DFT results

- amorphous SiO2 with a methylated surface, used as a model of SiOCH, having 2.8 Si-CH3 and 1.4 OH per square nanometer, reaction [C2H3O2]* + HfCl4 → Cl* + [C2H3O2]HfCl3 at a full inhibitor layer of acetic acid (bound by AcOH + OH* → C2H3O2* + H2O; 0.7 per nm²), 1.45 nm² supercell: HSE06-D3(BJ)//r²SCAN+rVV10 (remark: not checked against measurements; one patch of a glass that a learned potential made; the slab may have a lower form) transition-state energy (relative to the separated reactants) 0.15 eV, activation barrier (from the adsorbed state) 1.30 eV, reaction energy (from the separated reactants to the adsorbed products) -0.56 eV, reaction energy (from the separated reactants to the separated products) 0.03 eV
- Ru (0001), bare, reaction Ru(cymene)(chd) → C16H21Ru* + H* (by C-H scission; Ru(cymene)(chd) = (1,3-cyclohexadiene)(p-cymene)ruthenium) at a full inhibitor layer of aniline (bound by aniline → C6H6N* + ½ H2; 1.9 per nm²), less one molecule per cell,, 1.57 nm² supercell: rev-vdW-DF2//r²SCAN+rVV10 (remark: not checked against measurements; a higher saddle may lie on the way) transition-state energy (relative to the separated reactants) -1.77 eV, shift of the transition-state energy by the inhibitor (inhibited less uninhibited surface, each at its best site) 0.06 eV